Calculated properties

With r²SCAN, we obtain for neutral Vac(Zr) in Bi₂Hf₃NiZr₃ [No. 157] (supercell of 27 atoms) a mean outward shift of the defect site's first shell of neighbours of -0.023 Å and a largest shift of a host atom of 0.118 Å.

With SCAN, we obtain for an AlSbTe₃(010) slab [No. 11] (6.1 Å thick film) an electron affinity of 4.5 eV.

With r²SCAN, we obtain for a EuGe₂Rh₂(100) slab [No. 139] (6.2 Å thick film) a net magnetic moment of 1.4 μB/atom.

Calculations on Li(Zn) (4-fold site) in O₄VZn₂ [No. 74] (sublattice concentration 1/8) with r2SCAN+D3(BJ)-ATM yield a substitution energy of -0.7 eV.

With HISS, we obtain for AlGa₂Ni₄Y [No. 166] a density of states within about 0.2 eV of the Fermi level of 0.321 states/eV per atom.

With HSE, we obtain for AgZnGaS3 [Cm] a computed widest gap near the Fermi level of 1.960 eV and a computed gap between filled and empty levels of 1.960 eV.

With r²SCAN, we obtain for neutral Pt(Cu) in Al₆CuPt₂ [No. 71] (36 atoms per supercell, pure elements as reference) a formation energy of -2.3 eV.

Calculations on BaTl2O2 [R-3m] with SevenNet-0+D3(BJ) (machine-learned potential) yield a bulk modulus of 33 GPa.